First-principles data

Formula	System	Functional	Remark	Vacuum level shift relative to the unmodified surface, referenced to the electrostatic potential deep in the slab [eV]
hydroxylated monoclinic HfO2(001) with 7.6 μ-OH per nm², after adsorbing 5.7 HCl/nm²	1.05 nm² supercell	r²SCAN+rVV10	a rebuilt layer, which a real surface needn't reach	1.80